First-principles data

Crystal & Space group & Method & Modulus of rigidity (Hill average) [GPa] & Aggregate Young's modulus Y (VRH) [GPa] & Elastic constant C11 [GPa] & Elastic constant C12 [GPa] & Elastic constant C13 [GPa] \\
\hline
GaAlP2 & P-4m2 & rVV10 & 49.02 & 121.7 & 153.1 & 26.87 & 55.86 \\